Simulation summary

Task: estimate the PET-MAD-S 1.6 (machine-learned potential) result for ScPt2In (P4/mmm).
Answer: B0 134 GPa